DFT results

The (101) surface of ZnRh$_5$ in P4/mmm, no. 123 (thickness t = 13.1 Å) was studied in optB86b-vdW, where its work function equals 4.9 eV.
Within r2SCAN meta-GGA, the (010) surface of PtLa$_2$Si$_2$ in C2/m, no. 12 (thickness t = 8.6 Å) is found to have a work function of 3.3 eV.
A (100) film of YMnSiN (about 7 Å thick (on the ordered crystal's own axes)) was studied in HSE06 hybrid DFT (remark: doubtful), where its work function equals 3.6 eV.
The (10-10) surface of GaNiZr in P-62m, no. 189 (thickness t = 11.8 Å) was studied in vdW-DF2, where its work function equals 4.1 eV.
Within AM05, a thin film exposing the (100) face of GaCu$_2$Ca$_2$ (ca. 8 Å thick, outermost calcium exchanged for cadmium) is found to have a work function of 4.2 eV.
Within r2SCAN meta-GGA, the (010) surface of Ti6C5O in C2/m (13.6 Å film) is found to have a work function of 3.9 eV.
Within GGA-PBEsol, the (100) surface of NbTiO$_4$ in Pmma, no. 51 (thickness t = 5.8 Å) is found to have a work function of 4.0 eV.
Within r2SCAN meta-GGA, the (11-20) surface of MoScO$_2$ in R-3m, no. 166 (thickness t = 4.5 Å) (remark: doubtful: a missing or small moment may come from starting with too little spin, or none) is found to have a work function of 2.7 eV.
Within AM05, the (101) surface of Ag$_5$ZrMg$_4$ in P4/mmm, no. 123 (thickness t = 12.4 Å) is found to have a work function of 3.3 eV.
Within GGA-PBEsol, the (010) surface of CuNi$_6$Fe$_5$ in Cmmm, no. 65 (thickness t = 5.3 Å) is found to have a work function of 4.8 eV.
Within HSE06 hybrid DFT, the (110) surface of NiPd$_2$Pt$_2$Fe$_5$ in P4mm, no. 99 (thickness t = 5.6 Å) is found to have a work function of 4.6 eV.
The (10-10) surface of Zn$_6$CuZr$_2$ in P-3m1, no. 164 (thickness t = 9.3 Å) was studied in r2SCAN meta-GGA, where its work function equals 3.8 eV.
A thin film exposing the (10-10) face of Pt$_2$Nb$_3$Ti$_4$ (roughly 8 angstroms thick, using the ordered phase's crystallographic axes, outermost platinum atoms replaced by nickel) was studied in rev-vdW-DF2, where its work function equals 3.9 eV.
The (11-20) surface of ZnSnSbBi in R3m (9.1 Å film) was studied in DFT-LDA, where its work function equals 4.6 eV.
Within r2SCAN meta-GGA, the (100) surface of MgLaRhSi2 in I-4m2 (4.1 Å film) is found to have a work function of 2.9 eV.
The (010) surface of Ca$_2$C$_2$At in C2/c, no. 15 (thickness t = 8.5 Å) was studied in GGA-PBEsol, where its work function equals 2.4 eV.
A thin film exposing the (110) face of ZnPd$_2$Sc$_3$ (roughly 9 angstroms thick) was studied in GGA-PBEsol, where its work function equals 3.6 eV.
The (100) surface of Fe4Pd4Ni in I4/mmm (8.0 Å film) was studied in GGA-PBEsol, where its work function equals 4.5 eV.
Within HSE06 hybrid DFT, the (101) surface of La4PdNi in P4/mcc (4.7 Å film) is found to have a work function of 2.7 eV.
The (100) surface of SnScBa in P4/nmm, no. 129 (thickness t = 5.0 Å) was studied in HSE06 hybrid DFT, where its work function equals 2.7 eV.
The (101) surface of CuNiZr$_4$ in P4/mcc, no. 124 (thickness t = 6.0 Å) was studied in GGA-PBEsol, where its work function equals 3.6 eV.
Within r2SCAN+D3(BJ), the (001) surface of Au6Sn2Bi in C2/c (14.0 Å film) is found to have a work function of 4.3 eV.
Within GGA-PBEsol, a thin film exposing the (110) face of Pt$_2$Hf$_3$Sc (roughly 8 angstroms thick, using the ordered phase's crystallographic axes, outermost scandium atoms replaced by lithium) is found to have a work function of 3.5 eV.
Within HSE12s, the (10-10) surface of CoZrC in P-62m, no. 189 (thickness t = 15.4 Å) (remark: doubtful) is found to have a work function of 2.9 eV.